According to HSE06-D3(BJ)//r²SCAN+rVV10, the etch step (*O)2Si(OH)2 + HF(g) + NH3(g) → (*O)SiF(OH)2 + *OH + NH3(g) (HF breaking the Si-O back bond, with NH3 as the proton's relay) on hydroxylated α-quartz SiO2(0001) surface with a geminal silanol density of 9.7 OH/nm² (1.44 nm² surface cell) (remark: r2SCAN+rVV10 missed its lab check on barriers; a lower path may exist) has a forward activation barrier starting from the adsorbed reactant of 1.50 eV, a transition state energy with respect to the separated reactants of 0.31 eV and a barrier for the reverse step, starting from an intermediate of 0.76 eV.